First-principles data

DFT-HSE06 gives Ta on Hf's site next to interstitial H in monoclinic HfO2 (P21/c) (charge +1, spin 1/2, about C1 symmetry) (remark: this charge is never the stable one) a net spin on all the H atoms of 0.02 electrons, a net spin on all the Hf atoms of 0.05 electrons, a net spin on all the O atoms of 0.24 electrons and a net spin on all the Ta atoms of 0.69 electrons.
RPBE on rescaled rev-vdW-DF2 geometries predicts that Rh in place of one Ni atom 5.2 Å below the ferromagnetic Ni(100) surface (remark: the same calculation in rev-vdW-DF2 missed its lab check on pure metals) has a substitution energy (Rh taken from solid Rh, Ni returned to ferromagnetic solid Ni) of 0.08 eV.
transition-state theory on r2SCAN+rVV10 gives the reaction Si-N + HBr → Si-Br + H-N of one molecule with one Si-N bond in amorphous-phase Si4O5N2 (attack on the Si of an SiN4 unit at one 1.62 Å bond chosen for a low saddle point, leaving N shared by 2 Si with a bridging angle of 142°) (remark: not checked against measurements; a learned potential made the glass; may be several orders of magnitude too high; the highest of 2 saddles; the attacked bond doesn't fully break; no tunnelling or back reaction) a log10 of the rate constant in s⁻¹ (once the molecule is beside the bond, 25 °C) of 8.2 and a log10 of the rate per bond in s⁻¹ (in equilibrium with the gas at 1 bar, 25 °C) of 7.8.
PBEsol on rescaled r2SCAN geometries predicts that a freestanding 1.75 nm (100) film of cobalt monosilicide (P213, no. 198) (32 at. layers, each face Co/Si-term. and cut 0.87 Å above next Co/Si layer, ordered O(ads) on top face, 5.2 at./nm², T = 300 K, I ∥ lower-conductance in-plane <100>) (remark: not checked against measurements; for the clean film: functionals differ widely on its moments) has a ratio to the clean film's ballistic conductance (along the same crystal direction) of 1.06.
DD-r2SCAN predicts that Al-site Be (Be(Al)) in corundum (aluminium oxide) (μ_tot(q = 0) = 1 μB, μ_tot(q = -1) = 0 μB) (remark: such values missed their lab check) has an emission width at 0 K (electron capture at charge 0) of 0.83 eV.
RPBE predicts that Re at the Cu Σ3 (112)[1-10] symmetric tilt GB (fcc) (Γ = 1/0.63 atoms/nm²) (remark: only its sign in r2SCAN was checked against measurements) has a Rice-Wang change in the work of separation per solute atom (negative if embrittling) (solute at its most stable site on either fracture surface) of 0.05 eV.
r2SCAN+rVV10 on r2SCAN geometries gives borosilicate glass with 4 B per 15 Si and one extra Mg atom (charge state +2, averaged over cells) (remark: not checked against measurements; the glass is a bond-switching model) a barrier to migrate 10 Å from its lowest site of 1.46 eV.
HSE06 on r2SCAN geometries gives a Ga atom (bonded to 4 O; 3.10 Å from the defect) at an O vacancy holding one H (charge -1; as H on metal; the missing O was bonded to 1 Ga and 3 Zn; nearest metals Zn at 1.8 Å, Zn at 1.9 Å, Zn at 1.9 Å, Ga at 2.3 Å and Zn at 3.2 Å) in a-Ga-Zn-O (cation ratio Ga:Zn = 1:2) (remark: such values missed their lab check; a learned potential made the glass; metals trap two of the electrons, and in HSE06 such forms are almost never as stable as charge +1) a quadrupole coupling C_Q of ⁷¹Ga of -7.1 MHz.
DFT-r2SCAN gives an ordered alloy with Au on 1 of 16 W sites in W (Im-3m) (neutral W15Au cell of symmetry Pm-3m, in tension along [100], other stresses relaxed) a volume change (at 1% tensile strain) of 0.4 %, a volume change (at 2.5% tensile strain) of 0.9 %, a volume change (at 5% tensile strain) of 1.8 %, a volume change (at 7.5% tensile strain) of 2.6 %, a volume change (at 10% tensile strain) of 3.1 % and a volume change (at 12.5% tensile strain) of 3.4 %.
DFT-r2SCAN gives Ti on Zr's site next to interstitial O in monoclinic ZrO2 (P21/c) (charge 0) (remark: such values missed their lab check) an initial-state O 1s binding-energy shift from the perfect crystal (one atom 1.1 Å from the defect's centre) of 2.66 eV, an initial-state O 1s binding-energy shift from the perfect crystal (one atom 1.5 Å from the defect's centre) of 1.88 eV, an initial-state O 1s binding-energy shift from the perfect crystal (one atom 2.1 Å from the defect's centre, the lower in value of 2 sorts there) of -0.16 eV, an initial-state O 1s binding-energy shift from the perfect crystal (one atom 2.1 Å from the defect's centre, the higher in value of 2 sorts there) of 0.12 eV, an initial-state O 1s binding-energy shift from the perfect crystal (one atom 2.2 Å from the defect's centre) of 0.10 eV and an initial-state O 1s binding-energy shift from the perfect crystal (one atom 2.7 Å from the defect's centre) of 0.47 eV.
optB88-vdW//rev-vdW-DF2 gives the reaction chd* → cyclo[CH2CHCHCHCHCH]* + H* on Rh(111) precovered with 2.5 Me-amd per nm² (1.57 nm² cell, Me-amd: N,N'-dimethylacetamidinate, chd: 1,3-cyclohexadiene) (remark: the same calculation in rev-vdW-DF2 missed its lab check on clean surfaces' barriers; the clean surface's cell may differ in width; the clean surface's value is doubtful) an energy of the transition state less that on the clean surface, both relative to the gas of 0.76 eV.
r2SCAN on HSE06 geometries gives a Si–Zn defect pair (Si(As)–Zn(Ga)) in zinc-blende gallium(III) arsenide (charge -1, spin 1/2, about C3v symmetry, nucleus: As with 4 Ga at 2.45 to 2.48 Å, 3.95 Å from the atom with the most spin, mean of 3 alike) (remark: the isotropic part lacks core polarization; in a test radical the isotropic part was over 25% off the all-electron value) an isotropic ⁷⁵As hyperfine coupling a of 39.3 MHz and an axial ⁷⁵As hyperfine coupling b (A∥ = a + 2b) of 16.3 MHz.
RPBE//rev-vdW-DF2 gives the reaction Al(CH3)3* → Al(CH3)2* + CH3* on Al-terminated RuAl(100) precovered with 2.5 acac per nm² (1.61 nm² cell, acac: acetylacetonate) a reverse activation barrier from the separately adsorbed products of 1.31 eV.
DFT-r2SCAN gives Ga-site Os (Os(Ga)) in beta-gallia (gallium site having 6 oxygen neighbours, mean distance 2.00 Å, excess of spin-up over spin-down worth 2 μB at charge +1 and 1 μB at charge 0) (remark: such energies were too low in their lab check) a vertical photoionization energy (electron release from charge 0) of 1.13 eV.
DFT-r2SCAN gives a H–O defect pair (H(i)–O(i)) in hexagonal lanthanum(III) oxide (P-3m1, no. 164) (charge -1, at a 6-fold site of O, C2h symmetry, atom: the defect's O, with 1 H, 3 La and 2 O as neighbours) (remark: the structure may be metastable in r2SCAN) a single-atom (Einstein) wavenumber (stiffest axis, with all other atoms held) of 581 cm-1, a single-atom (Einstein) wavenumber (middle axis, with all other atoms held) of 457 cm-1 and a single-atom (Einstein) wavenumber (softest axis, with all other atoms held) of 372 cm-1.
DFT-r2SCAN predicts that nickel trialuminide (Pnma, no. 62) (cementite-type structure, axes c < a < b, in tension along [100], other stresses relaxed) has a volume change (at 1% tensile strain) of 0.5 %, a volume change (at 2.5% tensile strain) of 1.2 %, a volume change (at 5% tensile strain) of 2.5 %, a volume change (at 7.5% tensile strain) of 3.7 %, a volume change (at 10% tensile strain) of 4.7 % and a volume change (at 12.5% tensile strain) of 5.5 %.
DFT (LDA) predicts that lanthanum-doped wurtzite ZnO (12.5% of the cation sites) with 6.25% compensating cation vacancies (cell relaxed to zero stress, single Zn39La6O48 SQS, all units switched together via the layered hexagonal phase) (remark: the same calculation in r2SCAN+rVV10 missed its lab check; real films switch at far lower fields) has an intrinsic coercive field from the path's steepest slope (forward) of 19.1 MV/cm and an intrinsic coercive field from the path's steepest slope (backward) of 15.5 MV/cm.
PBEsol at r2SCAN's lattice gives an interstitial C atom (C(i)) in w-aluminum nitride (charge +1, Cs symmetry, local vibrational mode: the only one, mainly a stretch of N-C) a harmonic wavenumber of 1721 cm-1.
DFT-r2SCAN gives Ge3N4 (P63/m) (β-Si3N4-type structure, in shear on (01-10) along [0001], other stresses relaxed) a strain energy (at 1.4% shear strain) of 0.5 meV/atom, a strain energy (at 3.5% shear strain) of 3.3 meV/atom, a strain energy (at 7% shear strain) of 13.3 meV/atom, a strain energy (at 10.5% shear strain) of 29.6 meV/atom, a strain energy (at 14% shear strain) of 52.1 meV/atom and a strain energy (at 17.5% shear strain) of 80.3 meV/atom.
rev-vdW-DF2//r2SCAN+rVV10 predicts that the etch step XeF2(g) → 2 F (each on 1 Ge) + Xe (near the surface, with no covalent bond to it) (XeF2 breaking its Xe-F bond) on bare Ge(111), with adatoms and rest atoms (2×2) (lateral cell size: 1.66 nm²) (remark: not checked against measurements) has an adsorption energy before reaction (negative if bound) of -0.37 eV and a reaction energy (from the separated reactants to the product) of -4.70 eV.
ωB97M-V/SMD//B3LYP-D4 predicts that water-induced Si–Ge bond scission in aqueous SiH2(GeH3)-GeH3 (a molecular model of SiGe) (4 additional explicit water molecules, pure water, direct pathway without an adduct) (remark: this method missed its lab check; the change with temperature is unreliable; ωB97M-V's barriers for Ge and SiGe are far above those from measured etch rates) has a Gibbs energy barrier at 80 °C (largest rise from the reactants or any minimum reached first) of 129.4 kJ/mol, a log10 of the Eyring rate per bond in s⁻¹ (80 °C, in pure water) of -6.3, a Gibbs energy barrier at 160 °C (largest rise from the reactants or any minimum reached first) of 144.5 kJ/mol and a log10 of the Eyring rate per bond in s⁻¹ (160 °C, in pure water) of -4.5.
PBE0-D3(BJ) on r2SCAN+rVV10 geometries predicts that the reaction Si-O + H2S → Si-SH + H-O of one molecule with one Si-O bond in FSG (SiOF) with 7 at.% F (modeled as Si36F8O68) (one typical bond, r = 1.61 Å, θ(Si–O–Si) = 168°, nearest neighbors of attacked Si: 4 O, of leaving O: 2 Si) (remark: the glass is a bond-switching model) has a calculated gap of the cell at Γ (before the molecule comes) of 8.47 eV, a calculated gap of the cell at Γ (with the molecule beside it, before it reacts) of 6.21 eV, a calculated gap of the cell at Γ (at the transition state) of 6.44 eV and a calculated gap of the cell at Γ (in the product) of 6.61 eV.
B3LYP-D4/C-PCM with no outer waters gives aqueous [Sc(C2HO4)(H2O)5]²⁺ (distorted pentagonal bipyramidal, singlet, ligand bound by 2 carboxyl O, protonated at carboxyl O; ligand, in any protonation state: oxalate) a highest harmonic wavenumber of 3836 cm-1.
DFT-PBEsol gives the band of the O-H stretch of weakly hydrogen-bonded OH bonded to Si (the higher in wavenumber of 2 such; 2 modes per cell) at the reacting site before the step O-SiMe3* + MoO2Cl2 → O-MoO2Cl* + SiMe3Cl (earlier: SiMe3(NMe2) binds at O-H and loses NMe2 as HNMe2) on α-cristobalite SiO2(101) with 4.9 single silanols per nm² (1.6 nm² cell) (remark: not checked against measurements) an infrared intensity (per cell, field normal to the surface) of 0.4 km/mol.